Computed values

rev-vdW-DF2 predicts that one H atom filling a single Ta vacancy 4.2 Å beneath the Si-terminated (10-12) facet of TaSi$_2$ (H in a side position in the vacancy, including vacancy formation) has a height of H above the clean surface's top atoms of -2.98 Å, a displacement of H from the lattice site of 1.51 Å, a distance from H to the nearest Ta of 1.82 Å, a distance from H to the nearest Si of 1.91 Å, a Bader charge of H of -0.40 e and a largest displacement of a host atom of 0.27 Å.